Simulation summary

According to r2SCAN ΔSCF on r2SCAN+rVV10 geometries, a surface Ti atom (bonded to 5 O, and to F of the adsorbate; 2.4 Å below the adsorbate-free surface's top heavy atom) beside reacted F2 (split into 2 × F (on Ti)) on chlorinated rutile TiO2(110), with 2.6 terminal Cl and 2.6 bridging Cl per nm² (surface coverage 0.87 nm⁻²) (remark: its lab check passed, but had no case like this; the substrate's Ti line converged slowly; other products may be lower; less sure for a transition metal in a compound) has a ΔBE(Ti 2p3/2) vs. the substrate peak of -0.07 eV, a Ti 2p3/2 XPS shift due to initial-state effects, measured from the substrate's own peak of -0.38 eV and a Ti 2p3/2 final-state shift vs. the substrate line of 0.31 eV.
According to RPBE ΔSCF on r2SCAN+rVV10 geometries, a Ti atom (bonded to 4 I, and to 2 Si and 2 Ti of the surface) of intact adsorbed TiI4 on bare C54-TiSi2(001) (coverage 0.64 per nm²) (remark: not checked against measurements; the thin slab distorts; the surface is metastable, as it has a lower form; partly dissociated, with a bond stretched by over 18%; less sure for a transition metal in a compound) has a core-level Ti 2p3/2 binding-energy shift (relative to Ti bonded to 4 I in gaseous titanium tetraiodide, after adding the adsorbate-free surface's work function) of -4.84 eV.